When fergusonite-type neodymium tantalate is calculated with r2SCAN, the density is 8.11 g/cm^3 and the formation energy with respect to competing phases is -61 meV per atom.

We ran BEEF-vdW on Au2HfIn (Fm-3m) (compare: mixture) and found that its formation energy calculated with the BEEF-vdW functional is -0.322 eV per atom, its formation energy uncertainty from the BEEF-vdW ensemble is 0.146 eV per atom, its ensemble uncertainty of the reaction energy for formation from the competing phases is 43 meV per atom and its ensemble fraction with E < E(competing-phase mixture) is 24 %.

We ran r2SCAN on LaZn3As3 (R-3) and found that its formation enthalpy is -0.72 eV per atom.

We ran BEEF-vdW, on RPBE's structures on MgPt3Sn5 (031) (Imm2) (slab: large) and found that its O adsorption energy (BEEF-vdW) is 0.40 eV, its adsorption energy ΔE_ads of CO calculated with the BEEF-vdW functional is -0.70 eV and its BEEF-vdW adsorption energy difference E_ads(O) − E_ads(CO) is 1.10 eV.

We ran r2SCAN on Rb2Co3Ga13 (Pmma) and found that its bulk modulus K is 54 GPa.

We ran HSE06 on Y2MgGeO6 (R3) and found that its computed min. direct gap is 6.52 eV.

When cesium strontium iodide (CsSrI3) (Cmcm) is calculated with r2SCAN+U ΔSCF, scaled to measurement, the estimated position of the lowest-energy 4f–5d absorption of trivalent cerium is 3.19 eV.

When Ir2CuB (130) (Cmcm) is calculated with r2SCAN, the surface energy γ is 2.02 J/m^2.

We ran r2SCAN on HoScB4 (P6/mmm) and found that its shear modulus of elasticity is 183 GPa and its modulus of elasticity in tension is 413 GPa.

We ran RPBE on Ni3SbAs (001) (Pnma) (slab: large) and found that its adsorption energy of atomic hydrogen at the GGA-RPBE level is -0.22 eV, its adsorption energy of atomic oxygen at the GGA-RPBE level is 0.98 eV and its RPBE adsorption energy of H relative to that of O is -1.20 eV.

We ran r2SCAN+U on NiGa3V4O16 (P-1) (remark: the magnetic order is undecided) and found that its largest local moment is 1.01 μ_B, its magnetisation μ_0M is 0.04 T and its energetic preference for ferromagnetism over the lowest-lying alternative ordering is 0.0 meV per magnetic atom.

When YAgTe2 (P-421m) is calculated with r2SCAN+rVV10, the formation enthalpy is -1.08 eV per atom.

We ran HSE06 on La2Te3O12 (C2/c) and found that its formation enthalpy is -1.69 eV per atom.

We ran r2SCAN on the (001) surface of NiPdSi2 (P21/m) (no spin) and found that its WF is 4.59 eV.

When Sc4TiTaC5 (Cm) is calculated with r2SCAN, the formation enthalpy is -0.76 eV per atom.

We ran r2SCAN on TiTaMo2 (Fm-3m) and found that its formation enthalpy is -0.10 eV per atom.

We ran a hydrogen-like model (on r2SCAN's band mass) on N vacancy in MgZnGaSbN4 (Pc) (remark: a hydrogen-like estimate) and found that its DD-RSH-CAM donor ionization energy is 0.02 eV and its ΔE between deepest V_anion level and nearest band edge (DD-RSH-CAM) is 0.02 eV.

When Li2ZnGeS4 (Pc) is calculated with an optimally tuned hybrid (PBE-based, with a spin-orbit correction), the offset of the lowest direct gap above the band gap, calculated with the optimally tuned hybrid is 0.12 eV.

We ran r2SCANh on Zn2Ta2O7 (C2/c) and found that its computed energy band gap is 4.22 eV.

We ran r2SCAN+U on MnTiO4 (P42/m) and found that its formation enthalpy is -2.52 eV per atom.

When ordered Sn0.5Si0.5I4 (P213) is calculated with r2SCAN+rVV10, the formation enthalpy is -0.40 eV per atom.

When SrCaBi2 (P-6m2) is calculated with r2SCAN+rVV10, the computed energy band gap is 0.00 eV.

When TlFe(CO3)(SeO3) (R3) is calculated with r2SCAN+U+rVV10, the bulk modulus K is 47 GPa.

We ran HSE06 on LaYI4Br2 (C2) and found that its formation enthalpy is -1.84 eV per atom.

When BaSr2BiI3 (P4/mmm) is calculated with HSE06, the formation enthalpy is -1.66 eV per atom.

When Dy5Mo(BO3)6 (0001) (P-3) (on: cation) is calculated with r2SCAN (remark: with the H2O split), the E_ads (H2O, metal/metalloid ion site) is -1.44 eV and the H2O adsorption energy minus NH3 adsorption energy on a metal/metalloid cation is -0.17 eV.

We ran r2SCAN on ThCN (C2/m) and found that its computed min. direct gap is 2.17 eV.

We ran r2SCAN on Hf2Zr7InC8Sb (P3m1) and found that its magnetization M is 0.00 μB per atom.

We ran r2SCAN on ordered HfSn0.5Si0.5 (Pmma) and found that its density is 10.64 g/cm^3, its formation energy with respect to competing phases is 179 meV per atom, its cohesive energy of the solid is 5.64 eV per atom and its density of states at the Fermi energy is 0.37 per eV per atom.

We ran r2SCAN on Sc2TaN3 (Pnma) and found that its volume is 10.9 Å³/atom.

We ran HSE06 with spin-orbit coupling where it matters, over all directions on Y2Ge3O9 (P63/m) (carriers: electrons) and found that its electron effective mass is 0.46 m0.

When Hf3AlN (130) (Cmcm) is calculated with r2SCAN (remark: on (130), next to Hf), the r2SCAN E_act for H2O_ads dissociation is 0.33 eV, the r2SCAN final-state (FS) energy of H2O split into neighbouring adsorbates is -2.89 eV and the E_TS for H2O dissociation in r2SCAN is -0.7 eV.